{"formula": "In6ReO12", "sg": "R-3", "xc": "Meep, on r2SCAN with the gap of HSE06", "extinction ratio of the wire-grid polariser at a wavelength of 193 nm [dB]": 13.7, "transmission of the wire grid at 193 nm [%]": 43}
{"formula": "CdZnSn2Sb4", "sg": "I-4", "case": "gap: own, wavelength: 193, period: 100, width: 30, height: 150", "xc": "Meep, on r2SCAN+rVV10", "extinction ratio of the wire-grid polariser at a wavelength of 193 nm [dB]": 10.2, "transmission of the wire grid at 193 nm [%]": 27}
{"formula": "Ba2Cd2Bi3", "sg": "#12", "xc": "Meep, on r2SCAN+rVV10", "extinction ratio of the wire-grid polariser at a wavelength of 193 nm [dB]": 8.4, "transmission of the wire grid at 193 nm [%]": 24}
{"formula": "PoO2", "sg": "#225", "xc": "Meep, on r2SCAN with the gap of HSE06", "extinction ratio of the wire-grid polariser at a wavelength of 193 nm [dB]": 32.2, "transmission of the wire grid at 193 nm [%]": 23}
{"formula": "K2AlHF4", "sg": "P4/mmm", "xc": "Meep, on r2SCAN with the gap of HSE06", "extinction ratio of the wire-grid polariser at a wavelength of 193 nm [dB]": 0.0, "transmission of the wire grid at 193 nm [%]": 97}
{"formula": "orthorhombic perovskite TbScO3", "xc": "Meep, on r2SCAN with the gap of HSE06", "extinction ratio of the wire-grid polariser at a wavelength of 193 nm [dB]": 1.2, "transmission of the wire grid at 193 nm [%]": 85}
{"formula": "K2MnV2O7", "sg": "#113", "xc": "Meep, on r2SCAN+U with the gap of HSE06", "extinction ratio of the wire-grid polariser at a wavelength of 193 nm [dB]": 21.4, "transmission of the wire grid at 193 nm [%]": 31}
{"formula": "CaSiO3", "sg": "#14", "xc": "Meep, on r2SCAN with the gap of HSE06", "extinction ratio of the wire-grid polariser at a wavelength of 193 nm [dB]": 0.0, "transmission of the wire grid at 193 nm [%]": 96}
{"formula": "Hf3SnO8", "sg": "#1", "xc": "Meep, on r2SCAN with the gap of HSE06", "extinction ratio of the wire-grid polariser at a wavelength of 193 nm [dB]": 7.8, "transmission of the wire grid at 193 nm [%]": 53}
{"formula": "Nd2Mn3Cu9As7", "sg": "#174", "xc": "Meep, on r2SCAN", "extinction ratio of the wire-grid polariser at a wavelength of 193 nm [dB]": 23.3, "transmission of the wire grid at 193 nm [%]": 31}
{"formula": "Ba4SrO5", "sg": "#87", "xc": "Meep, on r2SCAN with the gap of HSE06", "extinction ratio of the wire-grid polariser at a wavelength of 193 nm [dB]": 12.5, "transmission of the wire grid at 193 nm [%]": 49}
{"formula": "SrGa2O(BO3)2", "sg": "#167", "xc": "Meep, on r2SCAN with the gap of HSE06", "extinction ratio of the wire-grid polariser at a wavelength of 193 nm [dB]": 1.3, "transmission of the wire grid at 193 nm [%]": 88}
{"formula": "YCu6O8I", "sg": "#225", "xc": "Meep, on r2SCAN", "extinction ratio of the wire-grid polariser at a wavelength of 193 nm [dB]": 53.0, "transmission of the wire grid at 193 nm [%]": 28}
{"formula": "Rb2Te3O7", "sg": "P-1", "xc": "Meep, on r2SCAN with the gap of HSE06", "extinction ratio of the wire-grid polariser at a wavelength of 193 nm [dB]": 31.2, "transmission of the wire grid at 193 nm [%]": 31}
{"formula": "HgSn2Bi2", "sg": "I4/mmm", "xc": "Meep, on r2SCAN+rVV10", "extinction ratio of the wire-grid polariser at a wavelength of 193 nm [dB]": 3.6, "transmission of the wire grid at 193 nm [%]": 27}
{"formula": "Zr4In2N", "sg": "#141", "xc": "Meep, on r2SCAN", "extinction ratio of the wire-grid polariser at a wavelength of 193 nm [dB]": 19.8, "transmission of the wire grid at 193 nm [%]": 32}
{"formula": "LiCaMgSiN3", "sg": "#12", "xc": "Meep, on r2SCAN with the gap of HSE06", "extinction ratio of the wire-grid polariser at a wavelength of 193 nm [dB]": 31.1, "transmission of the wire grid at 193 nm [%]": 19}
{"formula": "Ti6Rh7Ga16", "sg": "#225", "xc": "Meep, on r2SCAN", "extinction ratio of the wire-grid polariser at a wavelength of 193 nm [dB]": 23.6, "transmission of the wire grid at 193 nm [%]": 31}
{"formula": "Fe5Sn", "sg": "#164", "xc": "Meep, on r2SCAN", "extinction ratio of the wire-grid polariser at a wavelength of 193 nm [dB]": 25.8, "transmission of the wire grid at 193 nm [%]": 28}
{"formula": "CoNi7", "sg": "#225", "xc": "Meep, on r2SCAN", "extinction ratio of the wire-grid polariser at a wavelength of 193 nm [dB]": 18.3, "transmission of the wire grid at 193 nm [%]": 29}
{"formula": "Ca2PbO4", "sg": "#55", "xc": "Meep, on r2SCAN with the gap of HSE06", "extinction ratio of the wire-grid polariser at a wavelength of 193 nm [dB]": 12.2, "transmission of the wire grid at 193 nm [%]": 50}
{"formula": "Sc2C", "sg": "#164", "xc": "Meep, on r2SCAN+D4", "extinction ratio of the wire-grid polariser at a wavelength of 193 nm [dB]": 24.1, "transmission of the wire grid at 193 nm [%]": 28}
{"formula": "spinel CoCr2O4", "sg": "Fd-3m", "xc": "Meep, on r2SCAN+U with the gap of HSE06", "extinction ratio of the wire-grid polariser at a wavelength of 193 nm [dB]": 21.1, "transmission of the wire grid at 193 nm [%]": 27}
{"formula": "Fe5Ir", "sg": "#65", "xc": "Meep, on r2SCAN", "extinction ratio of the wire-grid polariser at a wavelength of 193 nm [dB]": 13.2, "transmission of the wire grid at 193 nm [%]": 27}